First-principles data

## Na2NiF6 [P321]
r2SCAN+U results
formation energy: -2.3 eV per atom

## PbCs₂O₃ [Cmcm]
hybrid DFT (HSE06) results
calculated band gap: 2.9 eV

## Al₂LiNaTe₄ [I-42m]
HSEsol results
volume: 31 Å³ per atom

## FeSr₉O₁₀ [C2/m]
r2SCAN+U results
formation energy: -2.9 eV per atom

## PSI₃ [P2₁/m]
optB86b-vdW results
calculated band gap: 0.9 eV

## MgPt2Ga [I4/mmm]
DFT (r2SCAN) results
net magnetic moment: 0.0 μB per atom

## CrFeO₂ [R-3m]
r2SCAN+U results
density: 5.10 g/cm³
states at Fermi level: 0.212 per eV per atom

## Ag3CuI4 [P-43m]
hybrid DFT (HSE06) results
net magnetic moment: 0.0 μB per atom

## MnI2·2H2O [Pmm2]
r2SCAN+rVV10 results
net magnetic moment: 0.0 μB per atom

## Ta₂Hf₄O₁₃ [C2]
hybrid DFT (HSE06) results
formation energy: -3.4 eV per atom

## K₃SbSe₄ [R3c]
HSEsol results
calculated least direct gap: 2.48 eV
calculated band gap with spin-orbit coupling: 2.42 eV
density: 3.62 g/cm³
energy above competing phases: -29 meV/atom

## Bi₂Mn₂Ca₃Te₂ [R-3m]
hybrid DFT (HSE06) results
calculated band gap: 0.9 eV

## Bi2CuO2Br3 [P-42m]
vdW-DF3-opt2 results
formation energy: -1.0 eV per atom

## SrTeO2F4 [P21/m]
hybrid DFT (HSE06) results
calculated least direct gap: 4.95 eV

## MnPa2O6 [I4/mmm]
r2SCAN+U results
calculated least direct gap: 2.22 eV

## NiTaGe [Pnma]
DFT (r2SCAN) results
net magnetic moment: 0.0 μB per atom

## Rh₅Co₃ [P4/mmm]
DFT (r2SCAN) results
volume: 13 Å³ per atom

## Ni2Se [R-3m]
hybrid DFT (HSE06) results
calculated band gap: 0.0 eV

## AlRh₅Mn₂B₂ [P4/mbm]
DFT (r2SCAN) results
formation energy: -0.7 eV per atom

## PbF₃ [R-3]
DFT-PBE results
formation energy: -2.0 eV per atom

## ThZr2I6 [P63/mcm]
r2SCAN+rVV10 results
formation energy: -1.1 eV per atom

## FeCaSiN₃ [Cc]
DFT (r2SCAN) results
spin polarisation of a current along its best direction: 0.0 %
largest altermagnetic splitting: 0.00 eV
mean altermagnetic splitting: 0.000 eV
lead of the best altermagnetic order over the best other: -7.2 meV per magnetic atom

## Fe₃Tl₄Cl₁₂ [I4/mmm]
r2SCAN+U+rVV10 results
volume: 25 Å³ per atom

## Al₂CoThGe [I4mm]
DFT (r2SCAN) results
volume: 18 Å³ per atom

## PtPdCo₈ [P4/m]
DFT (r2SCAN) results
largest atomic moment: 2.04 μB
magnetisation: 1.57 T
size of the spin polarisation at Fermi level: 71 %
lead of parallel spins over the best other order: 101.1 meV per magnetic atom

## Nd2O2(O2) [C2/m]
DFT (r2SCAN) results
formation energy: -3.1 eV per atom

## FeMnCl₄ [P2₁2₁2]
a study of an altermagnet's splitting in HSE06 (with r2SCAN+U's k-mesh correction) results
remark: from a coarse k-mesh
mean altermagnetic splitting in HSE06: 0.065 eV

## HgMgYLu [F-43m]
DFT (r2SCAN) results
formation energy: -0.3 eV per atom

## MnCoCu₂S₄ [I-4]
DFT (r2SCAN) results
formation energy: -0.5 eV per atom

## α-NiMoO4 [C2/m]
r2SCAN+U results
volume: 12 Å³ per atom

## HfMnCsAsS₂ [Cmcm], transition: Néel
r2SCAN linear response, mean field results
mean-field Néel temperature by linear response: 669 K

## VCs₂As₂ [Ibam]
DFT (r2SCAN) results
density: 4.25 g/cm³
cohesive energy: 3.03 eV/atom